| Compound | Symmetry | Case | Functional | Remark | Result |
|---|---|---|---|---|---|
| (101)-oriented alpha-cristobalite SiO<sub>2</sub> with 4.9 Q3 Si-OH surface sites per nm² | - | band of the torsion of SH bonded to Mo (mixed with the Mo-S stretch of SH bonded to Mo; one mode per cell) at the reacting site after the step O-MoOCl3* + H2S → O-MoOCl2(SH)* + HCl (earlier: MoOCl4 binds at O-H and loses Cl as HCl), slab model with a cell area of 1.6 nm² | rev-vdW-DF2 | such values missed their lab check in r2SCAN+rVV10; the product may have lower forms; less sure, as it couples to atoms that were held | wave number (harmonic) 409 cm-1 |
| Ru | P6<sub>3</sub>/mmc | ordered alloy with As substituting for 1 of 16 Ru atoms, electrically neutral P-6m2 cell of Ru<sub>15</sub>As, tensile test along [0001], fully relaxed apart from the imposed strain | DFT (r2SCAN) | run without spin, though a magnetic state lies lower at the highest stress | d(Ru–As) of the most stretched bond at tensile strain ε = 10% 2.929 Å; d(Ru–As) of the most stretched bond at tensile strain ε = 11.1% 2.969 Å; d(Ru–As) of the most stretched bond at tensile strain ε = 12.5% 3.024 Å; d(Ru–As) of the most stretched bond at tensile strain ε = 15% 3.113 Å |
| H-decorated O vacancy near the interface of amorphous La<sub>2</sub>O<sub>3</sub> on amorphous SiO<sub>2</sub> | - | z = 1.8 Å into amorphous La<sub>2</sub>O<sub>3</sub>, with z = 0 at interface 1 | DFT (r2SCAN) | one site in one model; a lower electronic state wasn't relaxed; not checked against measurements | binding energy relative to interstitial H 5.5 Å into amorphous La<sub>2</sub>O<sub>3</sub>, bound positive, Fermi level at the amorphous La<sub>2</sub>O<sub>3</sub> conduction band edge 0.22 eV |
| MoS2 | - | recoiling S atom, 2H polytype, bonded to 3 Mo, 150-atom cell at 0 K, at r2SCAN+rVV10's lattice, kicked along [-0.18 -0.82 1 0.12], 50° from pointing at a bonded neighbour, on a line that passes 0.8 Å from the Mo atom 3.9 Å ahead, one trajectory after a recoil of 24.8 eV | r2SCAN molecular dynamics | - | potential energy relative to the perfect crystal at 441.32 fs 13.51 eV; potential energy relative to the perfect crystal at 662.51 fs 12.43 eV |
| layered hexagonal (held flat) AlN with Ti on 2.08% of the cation sites and C on 2.08% of the anion sites | - | stress-free, one quasi-random Al47TiCN47 cell | r2SCAN+rVV10 | the same calculation in HSE06 missed its lab check | calculated band-gap energy (counting any defect levels) 2.69 eV |
| non-crystalline In-Ga oxide of metal composition In:Ga = 1:5 | - | O atom (bonded to 3 Ga; 3.23 Å from the defect) at an O vacancy (charge 0; the missing O was bonded to 3 Ga; nearest metals Ga at 1.4 Å, Ga at 1.6 Å, Ga at 2.8 Å, Ga at 3.2 Å and Ga at 3.4 Å) | DFT (r2SCAN) | such values missed their lab check; a learned potential made the glass | ¹⁷O quadrupole coupling constant (C_Q) 4.50 MHz; EFG tensor asymmetry 0.39 |
| wurtzite GaN | - | Mg at the Ga position adjacent to Ca at the Ga position, ground-state structure at each charge state q | hybrid DFT (HSE06) | not checked against measurements | defect relaxation volume for q = 0 14.3 Å³; rate of change of formation energy with (001) in-plane biaxial tensile strain at charge 0 -336 meV/%; dE_f/dε for uniaxial stress ∥ [100] (ε > 0 in tension, q = 0, min. over orientations) -117 meV/%; maximum ∂E<sub>form</sub>/∂ε over orientations, uniaxial tension along [100] with lateral relaxation, charge state 0 -111 meV/% |
| amorphous In-Ga-Zn oxide (In:Ga:Zn = 1:2:1) | - | In atom (bonded to 6 O at 2.07 to 2.38 Å), defect-free, quenched sample 6 | r2SCAN with semicore states | such values missed their lab check, which had only other elements; a learned potential made the glass | C_Q(¹¹⁵In) -241 MHz |
| amorphous 3:1:1 indium-gallium-zinc oxide | - | Zn atom (bonded to 4 O; 3.91 Å from the defect) at interstitial H (charge -1; as H on metal; nearest metals In at 1.9 Å, In at 2.2 Å, Ga at 2.8 Å, Zn at 2.9 Å and In at 2.9 Å) | DFT (r2SCAN) | not checked against measurements; a learned potential made the glass; usually not the lowest form at this charge; without the cell's charged background, about 0.2 eV higher per unit of positive charge; with the core hole its sign may differ | initial-state ΔBE(Zn 1s) vs. the Zn mean in the defect-free film -0.05 eV; Zn 1s binding energy shift in the initial-state approximation, relative to the same atom without the defect -0.23 eV |
| C on O's site with added H near the interface of amorphous Al2O3 on β-Ga2O3(-201) | - | 3.4 Å deep, β-Ga<sub>2</sub>O<sub>3</sub> side of interface 1 | hybrid DFT (HSE06) | one site in one model; this method missed its lab check | isotropic C-13 HFC of the atom with the most spin, q = 0 41.6 MHz |
| ordered Hf<sub>0.5</sub>Zr<sub>0.5</sub>O<sub>2</sub> | Pc | Ta at the Hf position adjacent to C at the O position, polar orthorhombic phase, Hf and Zr in alternate (001) planes, charge 0, spin 1/2, on the O site with 2 Hf and 1 Zr at a mean 2.11 Å, about C1 symmetry, nucleus: O with 2 Zr at 2.03 to 2.15 Å and 1 Hf at 2.12 Å, 2.91 Å from the atom with the most spin | DD-PBE0 on HSE06 geometries | this charge is never the stable one | ¹⁷O A<sub>iso</sub> -9.02 MHz; ¹⁷O anisotropic hfi parameter (A∥ − a)/2 -3.24 MHz; ¹⁷O NQCC 1.56 MHz; Voronoi atomic spin population ρ 0.020 electrons |
| the third intermediate in the aqueous cleavage of the Zr-O bond of Zr(OH)3-OZr(OH)3 (a cluster model of ZrO2) by H3PO4 | - | 2 further explicit waters, etchant at 1 mol/L, a path on which the metal first binds the new group; at this point: with the bond whole and a new group other than water on the metal | ωB97M-V/SMD//B3LYP-D4 | - | Wiberg bond index (WBI) for the Zr-O bond to the departing group 0.46; intrinsic atomic orbital (IAO) charge on the Zr center 1.74 e; IAO-derived partial atomic charge on the O being displaced -0.83 e |